DFT results

- rhombohedral lithium niobate (R3c, No. 161), chlorine interstitial defect: DD-RSH-CAM (remark: a lower state may be missing; a further charge may be stable; this method missed its lab check) lowest stable charge -1 e
- galena (lead sulfide) (Fm3̄m, No. 225), arsenic interstitial defect: HSE (remark: a lower state may be missing; a further charge may be stable; this method missed its lab check) lowest stable charge -1 e
- ordered inverse spinel zinc orthostannate (P4₁22, No. 91), arsenic interstitial defect: DD-RSH-CAM (remark: a lower state may be missing; this method missed its lab check) lowest stable charge 0.00 e
- Pb₂ZrTiO₆ (PZT 50/50) (R3m, No. 160), ruthenium at the zirconium position: HSE lowest stable charge -2 e
- rhombohedral perovskite lanthanum aluminate, nitrogen interstitial defect: DD-RSH-CAM (remark: a lower state may be missing; the guest may have taken a host atom's site; a further charge may be stable; this method missed its lab check) lowest stable charge -3 e
- Al7BN8 (Cm), interstitial Co, an ordered alloy: HSE (remark: a lower state may be missing; this method missed its lab check) lowest stable charge -1 e
- Ga3AlP4 (P-43m), Fe on Al's site, an ordered alloy: r2SCAN with HSE06 band edges (remark: a charge may not be stable; this method missed its lab check) lowest stable charge -2 e
- Si2CN4 (Aea2), In on C's site: DD-RSH-CAM (remark: a lower state may be missing; the carriers may be the host's own; a charge may not be stable; a further charge may be stable; this method missed its lab check) lowest stable charge -5 e
- 3R-molybdenum disulfide (R3m, No. 160), carbon interstitial defect: HSE (remark: a lower state may be missing; a charge may not be stable; this method missed its lab check) lowest stable charge -2 e
- rhombohedral antimony telluride, niobium at the antimony position: HSE (remark: this method missed its lab check) lowest stable charge 0.00 e